DFT (LDA) gives AsB3O6 [C2, monoclinic] a hole conductivity effective mass (directional harmonic mean) of 2.996 mₑ.
WC gives AlCo4Nb [F-43m, cubic] ([001] axis strained uniaxially by -0.75%) a density of states within about 0.2 eV of the Fermi energy of 1.238 states/eV per atom.
PET-OMat-S (machine-learned potential) gives Cd5S2Se3 [R3m] a lowest zone-center optical phonon frequency (negative if imaginary) of 25.63 cm^-1.
r2SCAN+D3(BJ) predicts that chalcopyrite SnCdAs2 [I-42d, tetragonal] ([110] axis strained uniaxially by +3%) has a mean atomic volume of 28 Å^3/atom.